With LAK on r2SCAN geometries, we obtain for an In atom (neighbours O at 1.99, 2.02, 2.12, 2.18 and 2.56 Å; nearest metal Zn at 3.20 Å; 2.36 Å from the defect) at an O vacancy (charge +2; the missing O was bonded to 1 In, 1 Ga and 2 Zn; nearest metals Zn at 2.1 Å, Zn at 2.1 Å, In at 2.4 Å, Ga at 2.6 Å and In at 3.0 Å) in amorphous In-Ga-Zn oxide (In:Ga:Zn = 2:1:3) (remark: such values missed their lab check, which had only other elements; a learned potential made the glass) a ¹¹⁵In quadrupole coupling C_Q (eQV_zz/h) of -432 MHz and a quadrupolar asymmetry parameter ηQ of 0.33. With RPBE//r2SCAN+rVV10, we obtain for the reaction O-Zr(NMe2)3* + NH3 → O-Zr(NH2)(NMe2)2* + HNMe2 (co-reactant's ligand exchange; following O-H* + Zr(NMe2)4 → O-Zr(NMe2)3* + HNMe2; the grafted Zr is bonded to one O and one OH of the surface) on α-cristobalite SiO2(101) with 4.9 single silanols per nm² (1.63 nm² cell) (remark: not checked against measurements) an energy of adsorption before reaction, with negative values for bound states of -0.02 eV and a reaction energy at the most stable site found, from separated reactants to separated products of -0.36 eV.